Simulation summary

| Formula | Space group | Case | Theory | Remark | Result |
|---|---|---|---|---|---|
| half-Heusler PtMgSb | - | geometry optimized at the r²SCAN level | r²SCAN + SOC + Boltzmann transport with a constant mean free path | the same calculation in r2SCAN missed its lab check | apparent carrier density from the size of the mean Hall coefficient at 295 K 2.35 ×10²² cm⁻³; Hall mobility at 295 K per nm of mean free path 2.13 cm²/(V s) |
| wurtzite gallium nitride | - | P-for-N substitution neighboring a N vacancy, most stable geometry for each charge state | DFT (r2SCAN) | not checked against measurements | transition level above valence band (0/-1) 2.32 eV; pressure coefficient of the transition level's height above the valence band (0/-1) 3 meV/GPa; pressure coefficient of the transition level's depth below the conduction band (0/-1) 32 meV/GPa |
| IGZO | P2/m | P-for-O substitution, cation-ordered structure, O site coordinated by 3 In + 1 Zn (mean distance 2.12 Å), total magnetic moment 1 μB for q = +4 and 0 μB for q = +3 | HISS | it has rearranged away from the named sites; one charge is never the lowest (negative U); an unsure charge correction; such values missed their lab check | relaxation energy (charge +4, from the geometry of charge +3) 1.44 eV; relaxation energy (charge +3, from the geometry of charge +4) 1.17 eV |
| bare (-111)-oriented monoclinic HfO2 surface | - | ordered monolayer of the thiol C18H38S (R-SH → RS* + H*, R = octadecyl, H* on a surface anion), molecules packed at 4.58 per nm², 2 to a cell | rev-vdW-DF2 | protons moved, so the layer isn't quite the equation's product | number of gauche bonds in the tails 0 per cell; mean number of bonds to the surface 1 per molecule; mean bond length from the molecule's S to the surface's Hf 2.76 Å |
| aluminum | Fm-3m | (111) cleavage with Li replacing Al atoms at the fracture plane, Li in the uncleaved crystal, Li areal density 3.63 nm⁻², i.e. 1 per 4 primitive 2D cells, uncharged cell, interlayer spacing 2.30 Å at the cut | DFT (r2SCAN) | - | Bader charge of Li 0.84 e; shortest Li-Al distance 2.817 Å; expansion normal to the sheet 0.01 Å |
| a-Si3N4 with 4.3 NH2/nm² and 4.3 NH/nm² | - | reaction Ru(PhEt)(Et-chd) → Ru(PhEt)* + Et-chd (Ru(PhEt)(Et-chd) = (1-ethyl-1,4-cyclohexadiene)(ethylbenzene)ruthenium) at a full inhibitor layer of acetylacetone (enol) (bound by Hacac + NH2* → C5H7O2* + NH3; 3.4 per nm²), less one molecule per cell,, lateral cell area: 1.16 nm² | optB88-vdW//r²SCAN+rVV10 | not checked against measurements; its edge-sharing tetrahedra may be unusually reactive; one patch of a glass that a learned potential made; the slab has a lower form | reaction energy (from the separated reactants to the separated products) 1.98 eV |
| hydrogen interstitial (H_i) in amorphous In-Zn oxide with In:Zn = 1:5 | - | mean over samples, Fermi level at the conduction band minimum, against ½H2 | HSE06 (relaxed in HSE06) | a learned potential made the glass; not checked against measurements | formation energy at the most stable site (charge +1) -1.11 eV; formation energy at the most stable site (charge -1, counting only the hydride at -1) 0.68 eV |
| transition state in the aqueous cleavage of the Zn-O bond of Zn(OH)(H2O)2-OZn(OH)(H2O)2 (a cluster model of an oxide of In, Ga, Zn or Sn, such as IGZO or ITO) by OH⁻ | - | 3 further explicit waters, etchant at 1 mol/L, hydrolysis; at this point: Zn-O forms and Zn-O breaks | ωB97M-V/SMD//B3LYP-D4 | - | Zn-O Wiberg bond order (bond to the leaving group) 0.05; intrinsic atomic orbital charge on the central Zn 1.54 e; intrinsic atomic orbital charge on the leaving O -1.10 e; Zn-O Wiberg bond order (forming bond) 0.11 |
| Co substituting for Ru at the Σ5 (310)[001] symmetric tilt grain boundary in CsCl-type RuAl | - | 1.18 solute atoms per nm² | DFT (LDA) | - | magnetic moment of the Co solute 1.23 μB |
| amorphous mixed oxide of indium, gallium and zinc in the atomic proportions 1:3:6 | - | Ga atom (bonded to 4 O; 3.76 Å from the defect) at an O vacancy holding one H (charge +1; as H on metal; the missing O was bonded to 2 In, 1 Ga and 1 Zn; nearest metals In at 1.8 Å, Zn at 2.2 Å, Ga at 2.2 Å, In at 2.5 Å and Zn at 3.4 Å) | LAK on r²SCAN geometries | such values missed their lab check; a learned potential made the glass; includes a lasting rearrangement of the glass | quadrupole coupling C_Q of ⁷¹Ga 18.5 MHz |
| isolated Au⁰–Pb⁰ atom pair | - | lowest state found, referenced to the free atoms | scalar-relativistic PBE0 | not checked against measurements; lacks spin-orbit coupling, which matters here | interaction energy (2 Å apart) 2.214 eV; interaction energy (2.2 Å apart) -1.034 eV; interaction energy (2.4 Å apart) -2.213 eV |
| reaction of IrCl(CO)3 with N2H4 to form Ir(NH2NH)(CO)3 and HCl in the gas phase | - | - | ωB97X-D3(BJ) | - | reaction entropy at 298 K and 1 bar -14.2 J/(mol K); zero-point contribution to the reaction enthalpy -11.8 kJ/mol |
| surface decomposition of AlH(CH3)2Cl* to AlH(CH3)2* + Cl* on the Al termination of Al3Ti(110) | - | - | rev-vdW-DF2 | this method puts whole depositions too far uphill | reaction energy (each species adsorbed separately) 0.12 eV |
| wurtzite GaN with Zn on 16.7% of the cation sites and Nb on 8.33% of the cation sites | - | stress-free, one quasi-random Ga36Zn8Nb4N48 cell | r²SCAN+rVV10 | not checked against measurements | lattice constant a 3.214 Å; lattice constant c 5.202 Å |
| P42/nmc-phase Hf0.5Zr0.5O2 whose cation sites are 6.25% Ho and whose O sites are 1.56% vacant, the vacancies compensating the dopant | - | zero stress, one Hf15Zr15Ho2O63 special quasirandom structure (SQS) | DFT (PBEsol) | not checked against measurements | mean optical permittivity 5.33 |
| gas-phase dissociation AlH3(PMe3) → AlH2(PMe3) + H | - | - | PBE0-D3(BJ)//ωB97X-D3(BJ) | not checked against measurements | bond dissociation energy at 0 K 3.39 eV |